- ordered Cs₀.₅Li₀.₅AcO₂ (Cmcm): r²SCAN mean Bader charge (Cs) 0.79 e, mean Bader charge (Li) 0.88 e, mean Bader charge (Ac) 2.17 e, mean Bader charge (O) -1.50 e
- Sc2Ni3PtSi4 (P-4m2): r²SCAN mean Bader charge (Sc) 1.63 e, mean Bader charge (Ni) -0.93 e, mean Bader charge (Pt) -1.88 e, mean Bader charge (Si) 0.35 e
- TiNbSnB (P-6m2): r²SCAN mean Bader charge (Ti) 1.42 e, mean Bader charge (Nb) 1.10 e, mean Bader charge (Sn) -0.74 e, mean Bader charge (B) -1.78 e
- Ta6GaAl (R-3): r²SCAN mean Bader charge (Ta) 0.10 e, mean Bader charge (Ga) -0.87 e, mean Bader charge (Al) 0.29 e